Crystal; Case; Method; Remark; Layer-averaged cation Bader charge (cation layer 1 from the surface, mean of top and bottom) [e]; Layer-averaged cation Bader charge (cation layer 2 from the surface, mean of top and bottom) [e]; Layer-averaged cation Bader charge (cation layer 3 from the surface, mean of top and bottom) [e]; Layer-averaged cation Bader charge (cation layer 4 from the surface, mean of top and bottom) [e]
m-ZrO2 (-101) slab in vacuum (P21/c, 8 cation layers); with 3 × (O added as a peroxide) on each face per 35 Å² cell; r2SCAN+rVV10; not checked against measurements; 2.62; 2.66; 2.68; 2.67
T-phase (P42/nmc) Hf0.5Zr0.5O2 (112) film with 7 layers of metal ions and vacuum on both sides; indexed on a 3.6 × 3.6 × 5.2 Å cell, Hf and Zr in alternate planes, bare; r2SCAN+rVV10; "not checked against measurements; the film left that phase as it relaxed, and what it became depends on the search"; 2.60; 2.64; 2.67; 2.67
m-HfO2 (-101) slab in vacuum (P21/c, 8 cation layers); in-plane lattice relaxed, with areas as cut, bare; r2SCAN+rVV10; not checked against measurements; 2.58; 2.64; 2.65; 2.65